Computed values

CrTiHf2N4 (P2/m), +1.5% biaxial strain in the (100) plane
functional: PBEsol
magnetic moment: 0.1 μ_B/atom